Computed values

Crystal & Space group & System & Theory & Remark & Work function φ [eV] & measured \\
\hline
(11-20)-oriented Hf4InC2Sb surface & P-6m2 & film 8.3 angstroms in thickness & DFT-LDA & - & 3.60 & - \\
(10-10)-oriented Hf2RuAl3 surface & P6_3/mmc & film 9.0 angstroms in thickness & DFT (r2SCAN) & - & 3.78 & - \\
(11-20)-oriented V2AlN surface & P6_3/mmc & film 5.7 angstroms in thickness & DFT (PBEsol) & - & 3.87 & - \\
(100)-oriented Pu2Rh2In surface & P4/mbm & film 3.7 angstroms in thickness & DFT (r2SCAN) & - & 3.00 & - \\
(110)-oriented Heusler HoCu2In surface & - & film 4.6 angstroms in thickness & DFT (r2SCAN) & - & 3.10 & - \\
(10-10)-oriented PtNi3 surface & R-3m & film 6.8 angstroms in thickness & DFT (r2SCAN) & - & 4.86 & - \\
(010)-oriented CaNi2P4 surface & Fddd & film 6.9 angstroms in thickness & WC & - & 3.67 & - \\
CoO & P63mc & (10-10) surface, 7.0 Å film & DFT (PBEsol) & not the ground state & 5.54 & CoO (Fm-3m): work function = 4.6 eV (photoemission spectroscopy) \\
(001)-oriented Rh5Pt4 surface & I4/mmm & film 3.8 angstroms in thickness & hybrid DFT (HSE06) & - & 5.58 & - \\
(11-20)-oriented YScSe2 surface & P-3m1 & film 9.5 angstroms in thickness & r²SCAN+SOC & - & 2.80 & - \\
(100)-oriented Mg3Ag3Zn2 surface & Immm & film 6.7 angstroms in thickness & hybrid DFT (HSE06) & - & 3.36 & - \\
(100)-oriented YIr2GaSi surface & P4/nmm & film 10.2 angstroms in thickness & DFT (r2SCAN) & - & 4.19 & - \\
(100)-oriented BaMg2AuAg surface & I4mm & film 8.9 angstroms in thickness & hybrid DFT (HSE06) & - & 3.24 & - \\
(100)-oriented BaPdP surface & I4_1md & film 6.6 angstroms in thickness & r²SCAN+SOC & - & 3.12 & - \\
(100)-oriented Cr2MnZnF8 surface & C2/m & film 10.2 angstroms in thickness & r²SCAN+rVV10 & not the ground state; doubtful & 3.14 & - \\
(110)-oriented Ca2PtAu surface & P4/mmm & film 7.4 angstroms in thickness & DFT (PBEsol) & - & 3.19 & - \\